Computed values

Crystal, Case, Functional, Remark, Elastic stiffness constant C44 [GPa], Elastic stiffness constant C55 [GPa], Elastic stiffness constant C66 [GPa]
polar orthorhombic (Pca21) HfO2 with Nd on 6.25% of the cation sites and compensating vacancies on 1.56% of the O sites, "stress-free, one quasi-random Hf30Nd2O63 cell, single domain, axis 1 the long one and 3 along the polarization as counted from fluorite", GGA-PBEsol, not checked against measurements, 85, 79, 115